Calculated properties

Sr4N2ClF (space group R-3m); r2SCAN; formation energy from the elements: -1.87 eV per atom
HgSnCl2 (space group R-3m); r²SCAN+rVV10; formation energy from the elements: -0.74 eV per atom
NdPdZn (space group P-62m); r2SCAN; principal component of the electric field gradient at the zinc site: 1.55 ×10²¹ V/m²; Zn quadrupolar asymmetry parameter ηQ: 0.56; magnitude of CQ(Zn): 4.58 MHz; highest pure quadrupole resonance frequency of zinc: 1.30 MHz
Zn3Ni5Fe16O32 (space group P1); r²SCAN+U; formation energy from the elements: -1.63 eV per atom
Y3CoZn (space group P-1); r2SCAN; single-crystal elastic constant C11: 74.2 GPa; single-crystal elastic constant C12: 34.2 GPa; single-crystal elastic constant C13: 37.5 GPa; single-crystal elastic constant C22: 82.6 GPa; single-crystal elastic constant C23: 40.9 GPa; single-crystal elastic constant C33: 93.9 GPa
BaPb(CO3)2 (space group C2/c); r²SCAN shifted to the HSE06 gap + SOC; threshold energy for direct absorption of 1 per micrometer: 5.36 eV; theoretical optical absorption onset relative to Eg: 0.03 eV; threshold energy for direct absorption of 10 per micrometer: 5.54 eV; direct optical absorption coefficient α at λ = 589 nm: 0.00 per μm; ideal solar cell efficiency η (thickness L = 0.5 μm, direct absorption): 0.0 %
VMoPd4 (space group Pmmm); r2SCAN; largest on-site spin moment (sphere-integrated): 1.52 μ_B
GdZnPO (space group R-3m); r2SCAN; magnitude of CQ(Zn): 9.60 MHz; highest pure quadrupole resonance frequency of zinc: 2.88 MHz; principal component of the electric field gradient at the phosphorus site: 0.38 ×10²¹ V/m²; P quadrupolar asymmetry parameter ηQ: 0.03; principal component of the electric field gradient at the oxygen site: -1.54 ×10²¹ V/m²; O quadrupolar asymmetry parameter ηQ: 0.01
BaMgZnSn2 (space group I-4m2); r2SCAN; ⟨V_Bader⟩(Ba): 29.1 Å^3; ⟨V_Bader⟩(Mg): 7.9 Å^3; ⟨V_Bader⟩(Zn): 21.6 Å^3; ⟨V_Bader⟩(Sn): 39.9 Å^3
Y7Co3 (space group P21); r2SCAN; partial DOS of Y 4d states at EF per eV and Y atom: 0.72; partial DOS of Co 3d states at EF per eV and Co atom: 0.36
MgNiSn4 (space group I4/mcm); r2SCAN; formation energy from the elements: 0.01 eV per atom
Ca3Mg2Al4 (space group C2/m); r2SCAN; minimum Al–Al interatomic distance: 2.74 angstrom; closest Mg–Al contact distance: 2.87 angstrom; closest Ca–Al contact distance: 3.12 angstrom
Ag8GeTe6 (space group P1); r²SCAN+rVV10; atomic volume: 26.0 A^3/atom
Mg3AuIn (space group C2/m); r2SCAN; theoretical band gap including spin-orbit coupling: 0.00 eV
InGaAl2Cl8 (space group P-3m1); r²SCAN+rVV10; valence-band separation Ev1 − Ev2: 0.62 eV
KLi2ScCl6 (space group R3); r²SCAN + SOC; spin-splitting energy ΔE (VB): 20 meV; spin-orbit-induced spin splitting in the conduction band: 8 meV